Relaxed structures from a DFT study of the aqueous cleavage of the Si-H bond of Si(SiH3)2(OH)-H (a cluster model of silicon) by F⁻ with NH4⁺; 3 further explicit waters, its parts already together

They can include metastable forms and fragments. Learned potentials proposed many of the starting structures.

The reactants' complex (1 F, 18 H, 1 N, 4 O and 3 Si atoms, singlet), relaxed in B3LYP-D4 in a continuum of water:
27
pbc="F F F"
O 1.333 -0.046 1.132
Si 0.776 1.472 1.512
Si 1.398 3.042 -0.13
Si -1.567 1.503 1.751
H 1.38 1.856 2.819
F 1.7 -0.607 -1.292
N -0.784 -0.132 -2.06
O 1.351 -3.186 -1.008
O -0.104 -2.45 1.249
O -2.251 -1.775 -0.294
H 1.513 -0.256 0.155
H 1.007 4.409 0.31
H 2.865 3.028 -0.382
H 0.701 2.75 -1.411
H -2.046 0.389 2.614
H -2.236 1.383 0.427
H -1.993 2.79 2.367
H -0.95 -0.398 -3.036
H 0.232 -0.301 -1.803
H -1.398 -0.701 -1.429
H -1.007 0.862 -1.946
H 1.56 -2.225 -1.162
H 2.208 -3.613 -0.859
H 0.413 -2.859 0.516
H 0.349 -1.587 1.377
H -1.529 -2.021 0.342
H -2.922 -1.327 0.242

The products' complex (1 F, 18 H, 1 N, 4 O and 3 Si atoms, singlet), relaxed in B3LYP-D4 in a continuum of water:
27
pbc="F F F"
O -0.395 -0.002 -0.16
Si 0.135 0.572 -1.554
Si 1.971 -0.658 -2.397
Si -1.6 0.824 -3.142
H 2.271 0.692 1.276
F 0.721 2.108 -1.343
N -0.546 1.349 2.167
O 0.505 -0.82 3.675
O 0.744 -1.968 1.209
O -2.978 -0.636 0.175
H 2.855 1.134 1.483
H 2.539 -0.036 -3.626
H 1.538 -2.04 -2.748
H 3.06 -0.764 -1.387
H -1.093 1.382 -4.427
H -2.667 1.733 -2.638
H -2.223 -0.495 -3.439
H -0.503 0.896 1.203
H -0.21 0.646 2.862
H 0.35 -1.235 0.65
H 0.616 -1.322 2.826
H 0.056 2.178 2.195
H -0.138 -1.33 4.189
H -1.507 1.626 2.387
H 1.674 -2.018 0.942
H -2.017 -0.424 0.025
H -3.157 -1.39 -0.405

An intermediate (1 F, 18 H, 1 N, 4 O and 3 Si atoms, singlet), relaxed in B3LYP-D4 in a continuum of water:
27
pbc="F F F"
O 1.604 1.749 -1.107
Si 1.103 0.6 0.101
Si 2.977 0.227 1.456
Si 0.388 -1.252 -1.147
H 0.051 1.462 0.68
F 0.254 -0.76 1.688
N -2.888 1.074 -0.861
O 0.811 -3.241 2.314
O -0.79 2.262 -2.352
O -2.245 -0.061 1.62
H 2.316 1.468 -1.702
H 2.745 0.696 2.85
H 3.315 -1.221 1.515
H 4.192 0.936 0.954
H 0.693 -1.1 -2.601
H -1.082 -1.463 -1.039
H 1.055 -2.503 -0.696
H -3.299 0.341 -1.449
H -2.072 1.497 -1.366
H -3.596 1.798 -0.698
H -2.601 0.652 0.06
H 0.613 -2.301 2.06
H 1.178 -3.633 1.508
H 0.123 2.129 -1.994
H -0.772 1.866 -3.237
H -2.777 -0.856 1.77
H -1.295 -0.366 1.672
